Simulation summary

compound & symmetry & method & work function [eV] \\
\hline
K₂AuHg(111) slab & P2₁/m, #11 & r2SCAN & 2.33 \\
La₃Pt₄Al₇(20-1) slab & C2/m, #12 & r²SCAN+rVV10 & 3.87 \\